Computed values

| formula | space group | system | functional | remark | result | experimental value |
|---|---|---|---|---|---|---|
| CaNiSrZn | R3m | neutral antisite Zn on the Ni sublattice (Zn<sub>Ni</sub>), 28-atom supercell, referenced to the pure elements | vdW-DF2 | doubtful: it includes the strain energy of another functional's geometry | defect formation energy 0.52 eV | - |
| HfS<sub>4</sub>Se<sub>4</sub>Sn<sub>3</sub> | Cm | isolated sheet, 2L | r2SCAN+rVV10+SOC | - | IP 6.44 eV | - |
| ordered CdS<sub>0.6</sub>Se<sub>0.4</sub> | Immm | (100) surface, t<sub>film</sub> = 5.8 Å | r2SCAN meta-GGA | - | calculated electronic band gap 0.00 eV | - |
| Cs<sub>2</sub>STe<sub>2</sub>Zn<sub>2</sub> | C2/m | (110) surface, t<sub>film</sub> = 12.4 Å | DFT (PBEsol) | - | specific surface energy 0.21 J/m^2 | - |
| Ag<sub>3</sub>Au<sub>4</sub>Sn<sub>2</sub> | C2/m | (110) surface, t<sub>film</sub> = 7.7 Å | HSE06 hybrid DFT | - | calculated electronic band gap 0.00 eV | - |
| BaBi<sub>2</sub>NiO<sub>12</sub>SrTe<sub>2</sub> | R3 | - | HSE06 hybrid DFT | - | crystal density 7.577 g/cm^3; average nearest-neighbor distance 2.046 Å; lattice parameter a 5.616 Å; cell length c 27.66 Å; average distance from Ba to its 12 nearest neighbors 2.903 Å; average distance from Sr to its 12 nearest neighbors 2.892 Å | - |
| AgCuY<sub>3</sub>Zn | I4/mmm | - | DFT (PBEsol) | doubtful: the k-mesh, or the interpolation on it, may be too coarse | E<sub>mix</sub> (ref. Y<sub>3</sub>CuZn<sub>2</sub> and Y<sub>3</sub>CuAg<sub>2</sub>, both P4/mmm) 5.554 meV atom⁻¹ | - |
| anti-B-sesquioxide-type Mg3N2 | C2/m | neutral N vacancy (site 2 of 3), 45-atom cell | r2SCAN meta-GGA | - | calculated maximum bandgap in the neighbourhood of the Fermi energy 1.038 eV; calculated energy gap between occupied and unoccupied states 0.201 eV | undoped Mg3N2 (anti-bixbyite, Ia-3): band gap 2.8 eV |
| GeSc<sub>2</sub>Se | R-3m | - | DFT (PBEsol) | - | DOS within ~0.2 eV of E<sub>F</sub> 0.246 states/eV per atom; mean Fermi speed 5.112 10⁵ m/s | - |
| MgCu2SnS4 | I-42m | Ag substituting for Cu, 12.5% Ag | DD-r2SCANH | - | calculated maximum bandgap in the neighbourhood of the Fermi energy 1.659 eV; calculated energy gap between occupied and unoccupied states 1.659 eV | undoped MgCu2SnS4 (I-42m): band gap 1.6 eV |
| CuGaN<sub>2</sub>Ti<sub>4</sub> | P-6m2 | (11-20) surface, t<sub>film</sub> = 5.9 Å | DFT (PBEsol) | - | specific surface energy 2.24 J/m^2 | - |
| Al<sub>4</sub>CuNiRu<sub>2</sub> | Cm | Co-on-Ni substitution (Co<sub>Ni</sub>), on 1 of 4 sublattice sites | r2SCAN meta-GGA | - | lattice parameter a 5.714 Å; b lattice parameter 5.716 Å; cell length c 6.884 Å; ⟨d⟩ from the doped site to its 8 NNs 2.503 Å; relative change in mean atomic volume -0.268 % | - |
| Zr2TiNbN4 | P-6m2 | neutral Zr-on-Nb antisite, 72-atom cell | r2SCAN meta-GGA | - | average outward displacement of the defect's nearest neighbors 0.043 Å; maximum atomic displacement in the host lattice 0.043 Å | - |
| Al<sub>2</sub>CuSc<sub>3</sub> | P4/mmm | (101) surface, t<sub>film</sub> = 9.2 Å | r2SCAN meta-GGA | - | work function Φ 3.63 eV | - |
| orthorhombic BeN<sub>2</sub>Si | Pna2<sub>1</sub> | Mo-on-Si substitution (Mo<sub>Si</sub>), on 1 of 8 sublattice sites | HSE06 hybrid DFT | - | substitutional energy 4.87 eV | - |
| Cs2LiCoC6N6 | Fm-3m | neutral Cs vacancy, 32-atom cell | TASK | - | total magnetic moment per cell 1 μ_B; highest spin moment of any atom 0.457 μ_B | - |
| Ge<sub>3</sub>LaPt | P2/m | (100) surface, t<sub>film</sub> = 12.7 Å | OFR2 | doubtful: it includes the strain energy of another functional's geometry | specific surface energy 1.12 J/m^2 | - |
| ordered ScGa<sub>0.5</sub>Al<sub>0.5</sub>As<sub>2</sub> | Amm2 | - | DFT-LDA | - | electron effective mass m* 0.40 m₀ | - |
| Ge<sub>6</sub>Mo<sub>2</sub>W | Immm | - | HSE06 hybrid DFT | - | DOS within ~0.2 eV of E<sub>F</sub> 0.086 states/eV per atom | - |
| InSbSeTe2 | - | neutral Te vacancy (next to 3 In) in a sheet, 35-atom cell, from the pure elements | r2SCAN meta-GGA | doubtful: the k-mesh, or the interpolation on it, may be too coarse | defect formation energy 1.29 eV | - |
| CoRhTaZn | I-4m2 | neutral antisite Zn on the Rh sublattice (Zn<sub>Rh</sub>), 32 atoms/cell | r2SCAN+rVV10 | - | DOS within ~0.4 eV of E<sub>F</sub> 0.435 states/eV per atom | - |
| ordered CuI<sub>0.5</sub>Cl<sub>0.5</sub> | P-4m2 | - | WC | - | atomic volume 22.6 Å³/atom | - |
| F<sub>5</sub>Rb<sub>4</sub>Tl | I4 | neutral F vacancy (V<sub>F</sub>) (6-fold site), 40 atoms/cell | HSE06 hybrid DFT | - | calculated maximum bandgap in the neighbourhood of the Fermi energy 3.644 eV; calculated energy gap between occupied and unoccupied states 1.292 eV; total magnetic moment per cell 1 μ_B; highest spin moment of any atom 0.100 μ_B | - |
| BaB6 | Pm-3m | (311) surface, 5.1 Å film | HSE12s | - | calculated electronic band gap 0.33 eV | - |